Computed values

1. InAlPSb (R3m), (11-20) surface, 4.3 Å film: PBEsol IP 5.31 eV
2. Al3NPAs (P3m1), (11-20) surface, 5.5 Å film: PBEsol IP 5.24 eV
3. CdZnS2 (cadmium zinc sulfide) (R3m), (11-20) surface, slab thickness = 5.9 Å: PBEsol IP 5.93 eV
4. In3GaN4 (indium gallium nitride) (Cm), (010) surface, slab thickness = 5.2 Å: PBEsol IP 5.30 eV
5. In2Ga2AlAs5 (R3m), (11-20) surface, 6.2 Å film: LDA IP 5.12 eV
6. InGaAl2P4 (indium gallium aluminum phosphide) (P3m1), (11-20) surface, slab thickness = 9.8 Å: PBEsol IP 5.50 eV
7. Al2GaAs2Sb (11-20) surface (P3m1), slab thickness = 6.2 Å: PBEsol IP 5.11 eV
8. I-WCu2S4 (I-42m), 2D slab, thickness of 2 layers: PBE+D3(BJ) IP 5.69 eV
9. rock-salt NaF (001) surface (Fm-3m), slab thickness = 7.0 Å: PBEsol IP 6.72 eV
10. CsCl, (110) film, about 14 Å thick, with F for the outermost Cl: PBE IP 4.30 eV
11. α-SnS, 2D slab, thickness of 2 layers: HSE06 IP 4.85 eV; vs lab value: SnS (Pnma): ionisation energy 4.71 eV (single crystal, 300 K, XPS)
12. CdI2-type HfS2, 2D slab, thickness of 4 layers: PBE+D3(BJ) IP 6.31 eV
13. Ga2SeS (100) surface (Pmn21), slab thickness = 9.3 Å: PBEsol+D3(BJ) IP 5.23 eV
14. GaS (gallium sulfide) (R-3m), 2D slab, thickness of 3 layers: vdW-DF IP 5.66 eV; vs lab value: GaS (P63/mmc): ionisation energy 6.5 eV
15. vacancy-ordered double perovskite Cs2SnCl6 (Fm-3m), (111) surface, 11.9 Å film: PBEsol IP 6.83 eV
16. KAlTi2O6 (potassium aluminum titanium oxide) (Amm2), (110) surface, slab thickness = 6.4 Å: LDA IP 4.08 eV